DFT results

formula	space group	system	theory	density of states within about 0.4 eV of the Fermi level [states/eV per atom]
A15 Nb3Te	-	point defect P_Te, 1 out of 8	DFT-r2SCAN	0.465
Pt2Ni3CuAl6	Amm2	-	optB88-vdW	0.315